Task: estimate the DFT (r2SCAN) result for Mn5Fe2 (C2/c).
Answer: maximum sphere-projected spin moment 3.58 μ_B

Q: What does r²SCAN+U give for Ca₃ZnCoO₆ (No. 15)?
A: The maximum sphere-projected spin moment is 0.96 μ_B, the average spin splitting within 1 eV below the valence band maximum is 0.020 eV, the mean spin splitting ⟨ΔE_s⟩ of the empty bands (lowest 1 eV) is 0.013 eV and the energy difference E_non-AM − E_AM between the most stable non-altermagnetic and altermagnetic orders is 0.1 meV per magnetic atom.

Q: What does DFT (r2SCAN) give for Sr₂RhSnO₆ (No. 14)?
A: The maximum sphere-projected spin moment is 0.48 μ_B and the energy difference E_non-AM − E_AM between the most stable non-altermagnetic and altermagnetic orders is -7.9 meV per magnetic atom.

Q: What does r²SCAN+U+rVV10 give for K₂MnCrCl₆ (No. 87)?
A: The maximum sphere-projected spin moment is 4.44 μ_B.

Q: What does DFT (r2SCAN) give for Ti₃VS₆ (No. 163)?
A: The maximum sphere-projected spin moment is 1.98 μ_B.

Q: What does r²SCAN+rVV10 give for Tl3ScPu2Te6 (C2/m)?
A: The maximum sphere-projected spin moment is 4.98 μ_B.

Task: estimate the r²SCAN+U result for Np₂O₄F (No. 12).
Answer: maximum sphere-projected spin moment 2.30 μ_B

Task: estimate the DFT (r2SCAN) result for Li4Ca3Mn2N6 (C2/m).
Answer: maximum sphere-projected spin moment 1.50 μ_B

Q: What does DFT (r2SCAN) give for La₂MnRh₃Sn₄ (No. 115)?
A: The maximum sphere-projected spin moment is 3.98 μ_B.

Task: estimate the r²SCAN+U result for manganese metasilicate (No. 60).
Answer: maximum sphere-projected spin moment 4.23 μ_B and energy difference E_non-AM − E_AM between the most stable non-altermagnetic and altermagnetic orders -1.4 meV per magnetic atom

Q: What does DFT (r2SCAN) give for LaFe2C3 (Cmcm)?
A: The maximum sphere-projected spin moment is 1.55 μ_B and the energy difference E_non-AM − E_AM between the most stable non-altermagnetic and altermagnetic orders is -95 meV per magnetic atom.

Task: estimate the DFT (r2SCAN) result for Zr₄CoAl (No. 124).
Answer: maximum sphere-projected spin moment 0.44 μ_B